With PBE+D3(BJ), we obtain for W4S7Se in P3m1 ((0001) biaxial strain, ε = +1%) (remark: doubtful) a mean electron effective mass of 0.44 m_e. Calculations on W3MoO12 in I4mm ((001) in-plane biaxial strain of -3%, no out-of-plane cell relaxation) with DFT-PBEsol (remark: doubtful) yield a mean electron effective mass of 0.23 m_e. With DFT-PBE, we obtain for W2TeO9 in Cmmm (at a pressure of 10 GPa) (remark: doubtful) a mean electron effective mass of 0.26 m_e. With DFT-PBEsol, we obtain for B3Al5N8 in Cm (remark: doubtful) a mean electron effective mass of 0.76 m_e. With DFT-PBE, we obtain for Si3Ge3N8 in Pm ((001) in-plane biaxial strain of +2.4%, no out-of-plane cell relaxation) a mean electron effective mass of 0.34 m_e. With DFT-PBE, we obtain for PbGe2SiO8 in C2 a mean electron effective mass of 0.71 m_e. With DFT-PBE, we obtain for AlBi2FeO6 in R3 (lattice fixed to that of ScBi2FeO6) (remark: doubtful) a mean electron effective mass of 4.73 m_e. With DFT (LDA), we obtain for a 2D sheet of bismuth(III) chloride a mean electron effective mass of 0.68 m_e. With DFT-PBEsol, we obtain for Zr2Fe2AsI in R3m a mean electron effective mass of 0.41 m_e. With PBE+D3(BJ), we obtain for Cs2NaAuCl6 in I4/mmm (-1.2% biaxial strain in the (110) plane) a mean electron effective mass of 1.30 m_e. With DFT-r2SCAN, we obtain for KBiHf2O6 in C2/m a mean electron effective mass of 1.42 m_e. With DFT-PBE, we obtain for Al2SbAs in P-4m2 a mean electron effective mass of 0.11 m_e. Calculations on Pb2HfTiO6 in P4/mmm with DFT-PBEsol (remark: doubtful) yield a mean electron effective mass of 0.26 m_e. Calculations on orthorhombic Ag2SO4 in Fddd with mBJ yield a mean electron effective mass of 0.57 m_e. With rSCAN, we obtain for In2GaAl2Sb5 in Cm (-4.5% biaxial strain in the (001) plane, other dimensions held) a mean electron effective mass of 0.16 m_e. With DFT (LDA), we obtain for Sn6C5Ge in P31m a mean electron effective mass of 0.07 m_e. With WC, we obtain for cubic aluminum monophosphide a mean electron effective mass of 0.32 m_e. With rev-vdW-DF2, we obtain for Mg2Cd3S4Se in Imm2 a mean electron effective mass of 0.29 m_e. Calculations on Ge2CO6 in C222 (at a pressure of 5 GPa) with DFT-PBE yield a mean electron effective mass of 0.49 m_e. With DFT-r2SCAN, we obtain for GaSc3N4 in P-43m a mean electron effective mass of 0.36 m_e. With DFT-PBEsol, we obtain for HgCd5Te6 in Cm a mean electron effective mass of 0.03 m_e. With DFT-r2SCAN, we obtain for Hf2ZrSiO8 in I-4m2 a mean electron effective mass of 0.62 m_e. Calculations on CsCuTiN2 in P-4m2 with RPBE yield a mean electron effective mass of 0.58 m_e. With DFT-PBE, we obtain for InGa2AlO6 in R3 a mean electron effective mass of 0.23 m_e. Calculations on CdZnTe2 in Cm ((001) biaxial strain, ε = -1.5%) with optB88-vdW yield a mean electron effective mass of 0.07 m_e. Calculations on YScAlN3 in C2/m with optB88-vdW yield a mean electron effective mass of 0.30 m_e. With DFT-r2SCAN, we obtain for Cs2SnBr3I3 in R3m ((11-20) biaxial strain, ε = -2%) a mean electron effective mass of 0.30 m_e. With DFT-PBEsol, we obtain for Ba2ScTaO6 in P4/mmm (remark: doubtful) a mean electron effective mass of 0.43 m_e. With DFT-r2SCAN, we obtain for a 2D sheet of diantimony tritelluride (remark: doubtful) a mean electron effective mass of 0.11 m_e. With DFT-PBE, we obtain for a sheet of Ge2SSe (remark: doubtful) a mean electron effective mass of 0.20 m_e. With mBJ, we obtain for Mg2CdZnO4 in Pm (sheared by +3.38% between the [001] and [010] axes) a mean electron effective mass of 0.40 m_e. Calculations on TaNbO5 in P2/m with DFT-PBEsol (remark: doubtful) yield a mean electron effective mass of 0.71 m_e.